Calculated properties

Calculations on gaseous TiCl3(SMe) (name: trichloro(methanethiolato)titanium) with binary-encounter-Bethe (BEB) theory on G0W0 levels//ωB97X-D3(BJ) (remark: not checked against measurements) yield a 10 eV total electron ionisation (EI) cross-section of 0.00531 Å², a 12 eV total electron ionisation (EI) cross-section of 0.449 Å², a 15 eV total electron ionisation (EI) cross-section of 3.10 Å², a 20 eV total electron ionisation (EI) cross-section of 8.10 Å², a 30 eV total electron ionisation (EI) cross-section of 14.7 Å² and a 50 eV total electron ionisation (EI) cross-section of 19.6 Å².
With binary-encounter-Bethe (BEB) theory on G0W0 levels//ωB97X-D3(BJ), we obtain for gaseous PhEt (name: ethylbenzene) (remark: not checked against measurements) a 10 eV total electron ionisation (EI) cross-section of 0.342 Å², a 12 eV total electron ionisation (EI) cross-section of 1.07 Å², a 15 eV total electron ionisation (EI) cross-section of 3.16 Å², a 20 eV total electron ionisation (EI) cross-section of 7.55 Å², a 30 eV total electron ionisation (EI) cross-section of 14.0 Å² and a 50 eV total electron ionisation (EI) cross-section of 19.2 Å².
Calculations on gaseous InH2(OMe) (name: dihydrido(methoxo)indium) with binary-encounter-Bethe (BEB) theory on Hartree-Fock orbitals with an ωB97M-V threshold (remark: not checked against measurements) yield a 10 eV total electron ionisation (EI) cross-section of 0.0443 Å², a 12 eV total electron ionisation (EI) cross-section of 0.370 Å², a 15 eV total electron ionisation (EI) cross-section of 1.32 Å² and a 20 eV total electron ionisation (EI) cross-section of 3.24 Å².
With binary-encounter-Bethe (BEB) theory on G0W0 levels//ωB97X-D3(BJ), we obtain for gaseous AsMe2(SiMe3) (name: dimethyl(trimethylsilyl)arsine) (remark: not checked against measurements) a 10 eV total electron ionisation (EI) cross-section of 0.568 Å², a 12 eV total electron ionisation (EI) cross-section of 1.78 Å², a 15 eV total electron ionisation (EI) cross-section of 4.47 Å², a 20 eV total electron ionisation (EI) cross-section of 10.5 Å², a 30 eV total electron ionisation (EI) cross-section of 18.4 Å² and a 50 eV total electron ionisation (EI) cross-section of 23.9 Å².
Calculations on gaseous Hf(OMe)3(SMe) (name: (methanethiolato)trimethoxohafnium) with binary-encounter-Bethe (BEB) theory on G0W0 levels//ωB97X-D3(BJ) (remark: not checked against measurements) yield a 10 eV total electron ionisation (EI) cross-section of 0.393 Å², a 12 eV total electron ionisation (EI) cross-section of 1.76 Å², a 15 eV total electron ionisation (EI) cross-section of 4.53 Å², a 20 eV total electron ionisation (EI) cross-section of 10.3 Å², a 30 eV total electron ionisation (EI) cross-section of 18.5 Å² and a 50 eV total electron ionisation (EI) cross-section of 25.1 Å².
Calculations on gaseous WClBr2 (name: dibromochlorotungsten) with binary-encounter-Bethe (BEB) theory on G0W0 levels//ωB97X-D3(BJ) (remark: not checked against measurements) yield a 10 eV total electron ionisation (EI) cross-section of 0.314 Å², a 12 eV total electron ionisation (EI) cross-section of 1.01 Å², a 15 eV total electron ionisation (EI) cross-section of 3.88 Å², a 20 eV total electron ionisation (EI) cross-section of 8.36 Å², a 30 eV total electron ionisation (EI) cross-section of 13.6 Å² and a 50 eV total electron ionisation (EI) cross-section of 17.1 Å².
Calculations on gaseous WF2Cl2 (name: dichlorodifluorotungsten) with binary-encounter-Bethe (BEB) theory on G0W0 levels//ωB97X-D3(BJ) (remark: not checked against measurements) yield a 10 eV total electron ionisation (EI) cross-section of 0.167 Å², a 12 eV total electron ionisation (EI) cross-section of 0.429 Å², a 15 eV total electron ionisation (EI) cross-section of 1.59 Å², a 20 eV total electron ionisation (EI) cross-section of 4.56 Å², a 30 eV total electron ionisation (EI) cross-section of 8.87 Å² and a 50 eV total electron ionisation (EI) cross-section of 12.5 Å².
With binary-encounter-Bethe (BEB) theory on G0W0 levels//ωB97X-D3(BJ), we obtain for gaseous RhBr3 (name: rhodium tribromide) (remark: not checked against measurements; a ground state's spin is unsure) a 10 eV total electron ionisation (EI) cross-section of 0.0897 Å², a 12 eV total electron ionisation (EI) cross-section of 1.30 Å², a 15 eV total electron ionisation (EI) cross-section of 4.34 Å², a 20 eV total electron ionisation (EI) cross-section of 8.89 Å², a 30 eV total electron ionisation (EI) cross-section of 14.3 Å² and a 50 eV total electron ionisation (EI) cross-section of 18.2 Å².
With binary-encounter-Bethe (BEB) theory on G0W0 levels//ωB97X-D3(BJ), we obtain for gaseous SeCl(OEt) (name: chloro(ethoxo)selenium) (remark: not checked against measurements) a 10 eV total electron ionisation (EI) cross-section of 0.209 Å², a 12 eV total electron ionisation (EI) cross-section of 0.701 Å², a 15 eV total electron ionisation (EI) cross-section of 2.32 Å², a 20 eV total electron ionisation (EI) cross-section of 5.67 Å², a 30 eV total electron ionisation (EI) cross-section of 10.4 Å² and a 50 eV total electron ionisation (EI) cross-section of 14.3 Å².
With binary-encounter-Bethe (BEB) theory on Hartree-Fock orbitals with an ωB97M-V threshold, we obtain for gaseous SeH(SMe) (name: hydrido(methanethiolato)selenium) (remark: not checked against measurements) a 10 eV total electron ionisation (EI) cross-section of 0.277 Å².
With binary-encounter-Bethe (BEB) theory on G0W0 levels//ωB97X-D3(BJ), we obtain for gaseous MoOCl2 (name: dichlorooxomolybdenum) (remark: not checked against measurements) a 10 eV total electron ionisation (EI) cross-section of 0.0224 Å², a 12 eV total electron ionisation (EI) cross-section of 0.239 Å², a 15 eV total electron ionisation (EI) cross-section of 1.72 Å², a 20 eV total electron ionisation (EI) cross-section of 4.84 Å², a 30 eV total electron ionisation (EI) cross-section of 8.86 Å² and a 50 eV total electron ionisation (EI) cross-section of 12.1 Å².
Calculations on gaseous BMe2Ph (name: dimethyl(phenyl)borane) with binary-encounter-Bethe (BEB) theory on G0W0 levels//ωB97X-D3(BJ) (remark: not checked against measurements) yield a 10 eV total electron ionisation (EI) cross-section of 0.256 Å², a 12 eV total electron ionisation (EI) cross-section of 1.14 Å², a 15 eV total electron ionisation (EI) cross-section of 3.49 Å², a 20 eV total electron ionisation (EI) cross-section of 8.62 Å², a 30 eV total electron ionisation (EI) cross-section of 16.0 Å² and a 50 eV total electron ionisation (EI) cross-section of 21.7 Å².